Computed values

Crystal	Space group	Method	Result
tetragonal YZnNiGe<sub>2</sub>	I-4m2, #119	PET-OMat-S (machine-learned potential)	elastic constant C44 48.15 GPa; Poisson's ratio (Hill average) 0.295; longitudinal speed of sound in a polycrystal 4.833 km/s; transverse speed of sound in a polycrystal 2.607 km/s; elastic Debye temperature 336.2 K
Ti2NbCu	Fm-3m	DFT (PBEsol)	elastic constant C44 71.45 GPa; Drude plasma energy (mean over directions) 3.797 eV; resistivity times mean free path, ρλ (mean over directions) 10.39 10⁻¹⁶ Ω m²; Poisson's ratio (Hill average) 0.317; longitudinal speed of sound in a polycrystal 5.729 km/s; transverse speed of sound in a polycrystal 2.964 km/s